Simulation summary

When Ir3Si (I4/mcm) is measured, the formation enthalpy is -36.7 kcal/mol, or -0.398 eV/atom (298 K). Calculations on Ir3Si [Cmcm] with DFT (r2SCAN) yield a formation energy of -0.20 eV/atom.
With DFT (r2SCAN), we obtain for RhAlSi [P21/m] a formation energy of -0.59 eV/atom.